Formula  Space group  Theory  E_f [eV atom⁻¹]
ScLuGe2O7  C2  SevenNet-0+D3(BJ) (machine-learned potential)  -2.71